Relaxed structures from a DFT study of these cases:
- tris(acetylacetonato)rhodium adsorbed on bare TiN(100)
- the reaction Rh(acac)3 → Rh(acac)2* + acac* (Rh(acac)3 = tris(acetylacetonato)rhodium) on bare TiN(100)

They can include metastable forms and reference structures, such as a clean host or a free molecule. Learned potentials proposed many of the starting structures, and made any amorphous part.

A slab (C15H21N80O6RhTi80, net moment 0.8 μB), relaxed in r2SCAN+rVV10 with the first 80 atoms held:
203
Lattice="13.3585 0 0 0 13.3585 0 0 0 30" pbc="T T F"
N 0 0 6
N 6.679 0 6
Ti 4.676 0.668 6
Ti 11.355 0.668 6
N 2.672 1.336 6
N 9.351 1.336 6
Ti 0.668 2.004 6
Ti 7.347 2.004 6
N 5.343 2.672 6
N 12.023 2.672 6
Ti 3.34 3.34 6
Ti 10.019 3.34 6
N 1.336 4.008 6
N 8.015 4.008 6
Ti 6.011 4.676 6
Ti 12.691 4.676 6
N 4.008 5.343 6
N 10.687 5.343 6
Ti 2.004 6.011 6
Ti 8.683 6.011 6
N 0 6.679 6
N 6.679 6.679 6
Ti 4.676 7.347 6
Ti 11.355 7.347 6
N 2.672 8.015 6
N 9.351 8.015 6
Ti 0.668 8.683 6
Ti 7.347 8.683 6
N 5.343 9.351 6
N 12.023 9.351 6
Ti 3.34 10.019 6
Ti 10.019 10.019 6
N 1.336 10.687 6
N 8.015 10.687 6
Ti 6.011 11.355 6
Ti 12.691 11.355 6
N 4.008 12.023 6
N 10.687 12.023 6
Ti 2.004 12.691 6
Ti 8.683 12.691 6
Ti 0 0 8.112
Ti 6.679 0 8.112
N 4.676 0.668 8.112
N 11.355 0.668 8.112
Ti 2.672 1.336 8.112
Ti 9.351 1.336 8.112
N 0.668 2.004 8.112
N 7.347 2.004 8.112
Ti 5.343 2.672 8.112
Ti 12.023 2.672 8.112
N 3.34 3.34 8.112
N 10.019 3.34 8.112
Ti 1.336 4.008 8.112
Ti 8.015 4.008 8.112
N 6.011 4.676 8.112
N 12.691 4.676 8.112
Ti 4.008 5.343 8.112
Ti 10.687 5.343 8.112
N 2.004 6.011 8.112
N 8.683 6.011 8.112
Ti 0 6.679 8.112
Ti 6.679 6.679 8.112
N 4.676 7.347 8.112
N 11.355 7.347 8.112
Ti 2.672 8.015 8.112
Ti 9.351 8.015 8.112
N 0.668 8.683 8.112
N 7.347 8.683 8.112
Ti 5.343 9.351 8.112
Ti 12.023 9.351 8.112
N 3.34 10.019 8.112
N 10.019 10.019 8.112
Ti 1.336 10.687 8.112
Ti 8.015 10.687 8.112
N 6.011 11.355 8.112
N 12.691 11.355 8.112
Ti 4.008 12.023 8.112
Ti 10.687 12.023 8.112
N 2.004 12.691 8.112
N 8.683 12.691 8.112
N 6.674 0.001 10.236
Ti 4.653 0.646 10.229
Ti 11.361 0.667 10.215
N 9.351 1.332 10.242
Ti 0.678 1.986 10.206
Ti 7.346 2.003 10.234
N 5.34 2.665 10.248
N 12.025 2.671 10.237
Ti 3.336 3.327 10.234
Ti 10.013 3.332 10.231
N 1.336 4.006 10.24
N 8.011 4.006 10.24
Ti 6.009 4.68 10.227
Ti 12.688 4.675 10.232
N 4.005 5.341 10.24
N 10.687 5.344 10.238
Ti 2.007 6.016 10.229
Ti 8.684 6.009 10.23
N 0.003 6.681 10.233
N 6.681 6.681 10.238
Ti 4.677 7.346 10.225
Ti 11.363 7.36 10.223
N 2.668 8.026 10.248
N 9.353 8.014 10.24
Ti 0.649 8.7 10.237
Ti 7.347 8.685 10.227
N 5.339 9.353 10.241
Ti 3.331 10.046 10.244
Ti 10.047 10.009 10.233
N 8.018 10.686 10.239
Ti 5.991 11.362 10.219
Ti 12.704 11.351 10.218
N 10.689 12.021 10.239
Ti 2.011 12.689 10.221
Ti 8.681 12.692 10.233
N 0.001 13.356 10.24
N 2.671 1.334 10.26
N 12.027 9.353 10.265
N 1.336 10.689 10.266
N 4.006 12.022 10.273
Ti 6.683 0.001 12.231
Ti 9.36 1.336 12.247
Ti 5.336 2.672 12.245
Ti 12.031 2.674 12.241
Ti 1.337 4.004 12.233
Ti 8.011 4.005 12.238
Ti 4.006 5.346 12.236
Ti 10.682 5.332 12.23
Ti 0.001 6.672 12.228
Ti 6.68 6.679 12.236
Ti 2.672 8.023 12.241
Ti 9.353 8.013 12.236
Ti 5.347 9.352 12.235
Ti 8.028 10.68 12.226
Ti 10.695 12.016 12.237
Ti 13.334 0.019 12.349
N 4.688 0.689 12.327
N 11.35 0.669 12.345
N 0.654 2.024 12.276
N 0.691 8.672 12.339
N 6.03 11.345 12.335
N 12.671 11.367 12.287
N 2.009 12.678 12.251
Ti 2.66 1.323 12.377
N 7.344 2.003 12.395
N 3.334 3.34 12.395
N 10.017 3.339 12.394
N 6.01 4.676 12.393
N 12.69 4.674 12.393
N 2.004 6.014 12.394
N 8.683 6.01 12.393
N 4.677 7.347 12.39
N 11.35 7.33 12.351
N 7.348 8.683 12.391
Ti 12.018 9.351 12.404
N 3.339 10.01 12.395
N 10.01 10.018 12.391
Ti 1.31 10.716 12.353
N 8.684 12.687 12.393
Ti 4.001 12.011 12.466
O 2.225 1.008 14.391
O 12.328 9.315 14.388
O 4.138 12.27 14.386
O 1.079 11.365 14.535
H 6.864 12.886 14.736
Rh 0.381 0.025 14.77
H 0.02 6.658 14.819
O 12.913 1.834 15.027
H 11.867 4.099 14.992
H 9.066 12.146 15.016
C 13.121 8.755 15.207
O 12.052 12.418 15.194
C 4.762 13.072 15.199
H 2.389 3.528 15.28
C 2.998 1.49 15.363
C 11.703 2.009 15.425
H 11.787 7.091 15.456
C 12.852 7.308 15.538
C 10.962 12.984 15.532
H 10.271 3.617 15.632
C 1.257 10.719 15.636
C 6.162 12.685 15.566
C 4.213 0.902 15.699
C 10.755 1.009 15.652
C 11.345 3.446 15.695
C 0.83 9.4 15.845
H 10.186 11.018 15.813
H 6.231 11.61 15.752
C 9.82 12.043 15.804
H 9.772 1.329 15.978
C 2.505 2.731 16.029
H 4.808 1.427 16.438
H 2.71 12.105 16.373
H 6.531 13.237 16.43
H 1.511 2.567 16.454
H 13.225 7.029 16.523
H 11.682 3.714 16.702
H 1.266 8.884 16.691
H 3.183 3.076 16.809
C 1.928 11.452 16.756
H 9.332 12.28 16.752
H 1.183 12.078 17.261
H 2.334 10.763 17.496
